Simulation summary

Crystal & System & Method & Remark & Reaction threshold energy from thermochemistry at 0 K [eV] \\
\hline
H atom elimination from HfH$_{3}$ upon gas-phase electron capture to leave the HfH$_{2}$⁻ anion & - & ωB97M-V//ωB97X-D3(BJ) & not checked against measurements & 2.61 \\
gas-phase ion-pair formation e⁻ + TMCTS → C3H13O4Si4⁺ (SMILES C[SiH]1O[SiH]O[SiH](C)O[SiH](C)O1) (rearranged) + CH3⁻ + e⁻ & parent molecule: 2,4,6,8-tetramethylcyclotetrasiloxane & ωB97M-V//ωB97X-D3(BJ) & not checked against measurements & 9.48 \\
the gas-phase dissociative ionization e⁻ + AlHEt2 → AlHEt⁺ + C2H5 + 2 e⁻ & - & B2GP-PLYP-D3(BJ)//ωB97X-D3(BJ) & not checked against measurements & 9.64 \\
CO⁺ + Pt(C$_{2}$H$_{4}$)(CO) + 2e⁻ fragmentation channel of gas-phase Pt(C$_{2}$H$_{4}$)(CO)$_{2}$ under electron impact & - & ωB97M-V//ωB97X-D3(BJ) & not checked against measurements & 15.55 \\
the gas-phase dissociative ionization e⁻ + Ru(CO)2(NH3) → Ru(CO)(NH3)⁺ + CO + 2 e⁻ & - & r2SCAN-D4//ωB97X-D3(BJ) & not checked against measurements; a ground state's spin is unsure & 9.06 \\
Zn–S bond cleavage on electron attachment to gas-phase ZnS giving S⁻ and neutral Zn & - & ωB97M-V//ωB97X-D3(BJ) & not checked against measurements & -0.80 \\
gas-phase dissociative ionization e⁻ + guan → (CH3)2CHNCNCH(CH3)2⁺ + NMe2 + 2 e⁻ & parent molecule: the neutral radical of the N,N'-diisopropyl-2-dimethylamidoguanidinato ligand & ωB97M-V//ωB97X-D3(BJ) & not checked against measurements & 9.10 \\
gas-phase ion-pair formation e⁻ + PEt2 → PEt⁻ + C2H5⁺ + e⁻ & - & r2SCAN-D4//ωB97X-D3(BJ) & not checked against measurements & 10.17 \\
the gas-phase dissociative electron attachment e⁻ + CF3CHFCHF2 → CHF2CHCF3 + F⁻ & parent molecule: 1,1,1,2,3,3-hexafluoropropane & ωB97M-V//ωB97X-D3(BJ) & not checked against measurements & 1.37 \\
gas-phase dissociative electron attachment e⁻ + Zr(NCO)(OMe)3 → Zr(OMe)3 + NCO⁻ & - & ωB97M-V//ωB97X-D3(BJ) & not checked against measurements & 1.74 \\
the gas-phase dissociative electron attachment e⁻ + AsCl2(OtBu) → AsCl2 + OtBu⁻ & - & ωB97M-V//ωB97X-D3(BJ) & not checked against measurements & 1.33 \\
the gas-phase dissociative ionization e⁻ + PtO(OH)2 → PtO(OH)⁺ + OH + 2 e⁻ & - & PBE0-D3(BJ)//ωB97X-D3(BJ) & not checked against measurements & 12.10 \\
the gas-phase dissociative ionization e⁻ + IrCp(C2Me2)(CO) → IrCp(C2Me2) + CO⁺ + 2 e⁻ & C2Me2: 2-butyne & B2GP-PLYP-D3(BJ)//ωB97X-D3(BJ) & not checked against measurements & 15.29 \\
the gas-phase dissociative ionization e⁻ + SiFClBr → SiFBr + Cl⁺ + 2 e⁻ & - & ωB97M-V//ωB97X-D3(BJ) & not checked against measurements & 15.62 \\
dissociative electron ionisation of an isolated NiO(OH) molecule into Ni(OH)⁺, atomic oxygen and 2 outgoing electrons & - & CCSD(T)//ωB97X-D3(BJ) & not checked against measurements & 12.28 \\
dissociative electron attachment to gas-phase Pt(CO)$_{2}$(NH$_{3}$) producing Pt(CO)(NH$_{3}$)⁻ and CO & - & ωB97M-V//ωB97X-D3(BJ) & not checked against measurements & 0.32 \\
the gas-phase dissociative electron attachment e⁻ + Sb(NH2) → Sb⁻ + NH2 & - & CCSD(T)//ωB97X-D3(BJ) & not checked against measurements; a ground state's spin is unsure & 1.27 \\
gas-phase dissociative ionization e⁻ + WO2Et2 → W(O)Et2⁺ (rearranged) + O + 2 e⁻ & - & PBE0-D3(BJ)//ωB97X-D3(BJ) & not checked against measurements & 13.88 \\
dissociative ionization of gaseous SiCl$_{3}$(O$_{2}$CH) by electron impact to give SiCl$_{3}$, rearranged O$_{2}$CH⁺ and 2 outgoing electrons & - & CCSD(T)//ωB97X-D3(BJ) & not checked against measurements & 12.63 \\
the gas-phase dissociative electron attachment e⁻ + SeMeBr → SeMe + Br⁻ & - & B2GP-PLYP-D3(BJ)//ωB97X-D3(BJ) & not checked against measurements & -1.11 \\
gas-phase dissociative electron attachment e⁻ + nHexNH2 → NH2CH2CH2CH2CH2⁻ + C2H5 & parent molecule: hexylamine & r2SCAN-D4//ωB97X-D3(BJ) & not checked against measurements & 3.24 \\
the gas-phase ion-pair formation e⁻ + RhCp(N2) → Rh(N2)⁺ + Cp⁻ + e⁻ & - & B2GP-PLYP-D3(BJ)//ωB97X-D3(BJ) & not checked against measurements; a ground state's spin is unsure & 8.74 \\
the gas-phase dissociative ionization e⁻ + SbO2(OH) → SbO(OH) + O⁺ + 2 e⁻ & - & ωB97M-V//ωB97X-D3(BJ) & not checked against measurements & 15.85 \\
dissociative electron ionisation of an isolated HfCl(OH) molecule into Hf(OH)⁺, atomic chlorine and 2 outgoing electrons & - & B2GP-PLYP-D3(BJ)//ωB97X-D3(BJ) & not checked against measurements; the spin-orbit correction may lower a closed shell slightly too much & 11.68 \\
gas-phase dissociative electron attachment e⁻ + GaMe(Me-amd) → Ga(Me-amd) + CH3⁻ & Me-amd: N,N'-dimethylacetamidinato & B2GP-PLYP-D3(BJ)//ωB97X-D3(BJ) & not checked against measurements & 1.31 \\
the gas-phase dissociative ionization e⁻ + CHFI → CFI + H⁺ + 2 e⁻ & - & PBE0-D3(BJ)//ωB97X-D3(BJ) & not checked against measurements & 17.11 \\
dissociative electron ionisation of an isolated Hf(O)H molecule into HfO⁺, atomic hydrogen and 2 outgoing electrons & - & ωB97M-V//ωB97X-D3(BJ) & not checked against measurements & 10.15 \\
the gas-phase ion-pair formation e⁻ + Sb(SH)3 → Sb(SH)2⁺ + SH⁻ + e⁻ & - & ωB97M-V//ωB97X-D3(BJ) & not checked against measurements & 7.58 \\
ionizing collision of an electron with a free HfF(OH)$_{2}$ molecule producing Hf(OH)$_{2}$ + F⁺ + 2e & - & B2GP-PLYP-D3(BJ)//ωB97X-D3(BJ) & not checked against measurements & 24.03 \\
gas-phase dissociative electron attachment e⁻ + ZnH(NMe2) → ZnH + NMe2⁻ & - & ωB97M-V//ωB97X-D3(BJ) & not checked against measurements & 2.48 \\
the gas-phase dissociative electron attachment e⁻ + AlCl(NEt2) → AlCl⁻ + NEt2 & - & PBE0-D3(BJ)//ωB97X-D3(BJ) & not checked against measurements & 1.61 \\
gas-phase dissociative ionization e⁻ + Ti(NH2)2(NMe2)2 → Ti(NH2)(NMe2)2 + NH2⁺ + 2 e⁻ & - & ωB97M-V//ωB97X-D3(BJ) & not checked against measurements & 14.77 \\